crystal; symmetry; case; method; remark; result
Pd₂Si; #189; free-standing 0.65 nm thick (11-20) film, thickness: 10 atomic layers, non-equivalent faces, top termination: Pd, cut 0.44 Å above the next Pd layer, T = 300 K, J ∥ [0001]; PBEsol + non-self-consistent spin-orbit coupling on rescaled r²SCAN geometries; not checked against measurements; "ballistic conductance per width 4.62 G₀/nm; ballistic conductance per cross-sectional area 0.556 ×10¹⁵ S/m²; ratio to the bulk's ballistic conductance per area 1.17; ratio to the bulk's conductivity (at the same constant relaxation time) 0.866"
Os; #194; free-standing 0.69 nm thick (11-20) film, 5 atomic layers thick, [0001] transport direction, T = 300 K; PBEsol + non-self-consistent spin-orbit coupling on rescaled r²SCAN geometries; not checked against measurements; "ballistic conductance per width (Fermi level shifted by -0.2 eV) 9.19 G₀/nm; ballistic conductance per width (Fermi level shifted by -0.1 eV) 9.54 G₀/nm; ballistic conductance per width (Fermi level shifted by +0.1 eV) 9.35 G₀/nm; ballistic conductance per width (Fermi level shifted by +0.2 eV) 8.81 G₀/nm"
AlNi; #221; free-standing 1.21 nm thick (110) film, 6 atomic layers thick, top surface covered by an ordered chlorine overlayer at 8.6 atoms nm⁻², T = 300 K, current ∥ [001]; PBEsol on rescaled r²SCAN geometries; "not checked against measurements; the adsorbed atoms are so close that they probably repel and overlap"; "ballistic conductance per width (Fermi level shifted by -0.2 eV) 13.4 G₀/nm; ballistic conductance per width (Fermi level shifted by -0.1 eV) 14.0 G₀/nm; ballistic conductance per width (Fermi level shifted by +0.1 eV) 13.8 G₀/nm; ballistic conductance per width (Fermi level shifted by +0.2 eV) 13.2 G₀/nm"
Au; #225; free-standing 1.86 nm thick (100) film, 9 atomic layers thick, [011] transport direction, T = 300 K; r2SCAN meta-GGA; not checked against measurements; "ballistic conductance per width (Fermi level shifted by -0.2 eV) 20.6 G₀/nm; ballistic conductance per width (Fermi level shifted by -0.1 eV) 20.5 G₀/nm; ballistic conductance per width (Fermi level shifted by +0.1 eV) 20.8 G₀/nm; ballistic conductance per width (Fermi level shifted by +0.2 eV) 21.6 G₀/nm"
RuSi; #221; free-standing 1.9 nm thick (100) film, 13-atomic-layer slab, Si termination on both surfaces, 300 K, current ∥ [010]; r2SCAN meta-GGA; not checked against measurements; "ballistic conductance per width (Fermi level shifted by -0.2 eV) 14.1 G₀/nm; ballistic conductance per width (Fermi level shifted by -0.1 eV) 15.4 G₀/nm; ballistic conductance per width (Fermi level shifted by +0.1 eV) 14.7 G₀/nm; ballistic conductance per width (Fermi level shifted by +0.2 eV) 12.5 G₀/nm"
CoSi₂; #225; free-standing 1.24 nm thick (100) film, 9 atomic layers thick, Si-terminated top and bottom, top side covered with 7.1 ordered Cl adatoms per nm², current in the [011] direction at 300 K; RPBE on rescaled r²SCAN geometries; not checked against measurements; "ballistic conductance per width (Fermi level shifted by -0.2 eV) 12.9 G₀/nm; ballistic conductance per width (Fermi level shifted by -0.1 eV) 12.5 G₀/nm; ballistic conductance per width (Fermi level shifted by +0.1 eV) 11.8 G₀/nm; ballistic conductance per width (Fermi level shifted by +0.2 eV) 10.9 G₀/nm"
Ru; #194; free-standing 2.99 nm thick (0001) film, 14 atomic layers thick, top surface covered by an ordered nitrogen overlayer at 7.9 atoms nm⁻², T = 300 K, current ∥ [1-100]; r2SCAN meta-GGA; not checked against measurements; "ballistic conductance per width 51.0 G₀/nm; ballistic conductance per cross-sectional area 1.32 ×10¹⁵ S/m²; ratio to the bulk's ballistic conductance per area 0.940; ratio to the bulk's conductivity (at the same constant relaxation time) 0.721; ratio to the clean film's ballistic conductance (along the same crystal direction) 0.898"
Ir; #225; free-standing 0.27 nm thick (110) film, 2 atomic layers thick, [001] transport direction, T = 300 K; RPBE on rescaled r²SCAN geometries; not checked against measurements; "ballistic conductance per width 4.66 G₀/nm; ballistic conductance per cross-sectional area 1.31 ×10¹⁵ S/m²; ratio to the bulk's ballistic conductance per area 0.653; ratio to the bulk's conductivity (at the same constant relaxation time) 0.330"
TiAl₃; #139; free-standing 1.93 nm thick (001) film, D022 structure, 9 atomic layers, both faces Al-terminated, 300 K, current along [110]; RPBE on rescaled r²SCAN geometries; not checked against measurements; "ballistic conductance per width 8.49 G₀/nm; ballistic conductance per cross-sectional area 0.337 ×10¹⁵ S/m²; ratio to the bulk's ballistic conductance per area 0.705; ratio to the bulk's conductivity (at the same constant relaxation time) 0.521"
ScAl₃; #221; free-standing 1.18 nm thick (111) film, 5 atomic layers thick, top surface covered by an ordered hydrogen overlayer at 3.5 atoms nm⁻², T = 300 K, current ∥ [1-21]; r2SCAN meta-GGA; not checked against measurements; "ballistic conductance per width (Fermi level shifted by -0.2 eV) 5.52 G₀/nm; ballistic conductance per width (Fermi level shifted by -0.1 eV) 4.72 G₀/nm; ballistic conductance per width (Fermi level shifted by +0.1 eV) 5.42 G₀/nm; ballistic conductance per width (Fermi level shifted by +0.2 eV) 5.40 G₀/nm"
AlCo; #221; free-standing 1.2 nm thick (110) film, 6 atomic layers thick, top surface covered by an ordered oxygen overlayer at 8.9 atoms nm⁻², T = 300 K, current ∥ [1-10]; r²SCAN on rescaled PBEsol geometries; not checked against measurements; "ballistic conductance per width 4.44 G₀/nm; ballistic conductance per cross-sectional area 0.288 ×10¹⁵ S/m²; ratio to the bulk's ballistic conductance per area 0.758; ratio to the bulk's conductivity (at the same constant relaxation time) 0.418; ratio to the clean film's ballistic conductance (along the same crystal direction) 0.677"
AlIr; #221; free-standing 0.43 nm thick (111) film, 5-atomic-layer slab, Al termination on both surfaces, 300 K, current ∥ [1-21]; PBEsol on rescaled r²SCAN geometries; not checked against measurements; "ballistic conductance per width 4.31 G₀/nm; ballistic conductance per cross-sectional area 0.774 ×10¹⁵ S/m²; ratio to the bulk's ballistic conductance per area 2.38; ratio to the bulk's conductivity (at the same constant relaxation time) 1.46"